Calculated properties

| Crystal | Symmetry | System | Functional | Remark | Result |
|---|---|---|---|---|---|
| (10-14) AlSr3LiSb2Se2 surface | R3m | - | r2SCAN+rVV10 | may be polar | γ_surf 0.70 J m⁻² |
| (013) MnZrGe surface | Pnma | - | r²SCAN | - | γ_surf 1.89 J m⁻² |
| α-ZnP2 | - | - | DD-r2SCANH with spin-orbit coupling | - | smallest vertical gap relative to the band gap E_g, both from DD-r2SCANH 0.13 eV |
| AlCo3Si5 | C2/c | - | r²SCAN | - | ρ 4.94 g/cm3; energy above the convex hull of competing phases 32 meV/atom; energy of cohesion 4.95 eV/atom; density of states at the Fermi level 0.43 per eV per atom |
| Ga3Mg2S6 | P1 | - | HSE06 | - | net magnetization 0.00 Bohr magnetons per atom |
| (0001) Sn2SbSe6 surface | P-31m | - | r2SCAN+rVV10 | - | γ_surf 0.15 J m⁻² |
| (210) AuAg7P8N16 surface | P-4 | - | r²SCAN | may be polar | γ_surf 1.59 J m⁻² |
| Ga16Co7Sc | C2/m | - | r²SCAN | - | largest atomic magnetic moment 1.13 μB; spontaneous magnetization 0.00 T; magnitude of the spin polarization at the Fermi level 0.00 % |
| Mn2FeRh3Sb2 | P-4m2 | (111) surface | r²SCAN | - | γ_surf 1.42 J m⁻² |
| ordered Mg0.5Cd0.25Zn0.25S | Pmn2_1 | - | r²SCAN | - | theoretical bandgap energy 3.00 eV |
| (001) GaRh3As2 surface | P2_1/m | - | the study of adsorption in HSE06+D4 (starting from r2SCAN+rVV10's structures) | - | HSE06-D4 E_ad of C 2.25 eV |
| ThCu2Cs2S4 | C2/m | - | an optimally tuned hybrid with spin-orbit coupling | - | theoretical bandgap energy 2.54 eV |